DFT results

compound & symmetry & case & functional & DOS near E$_F$ (about ±0.4 eV) [states/eV per atom] \\
\hline
SnSi4C3Ge2 & Cm & - & DFT (PBE) & 0.168 \\
CuInAl & #38 & Hg$_{In}$ defect (next to 9 Al, 4 Cu and 2 In), Hg doping level: 25% & PBE+D3(BJ) & 0.355 \\
Si2CGe & P3m1 & P substituting for C, 1 in 9 & GFN1-xTB (tight binding) & 0.187 \\
SnSb$_2$S$_2$Te$_2$ & #166 & Sn$_{Te}$ (q = 0) defect, 28-atom supercell & r2SCAN+rVV10 & 0.354 \\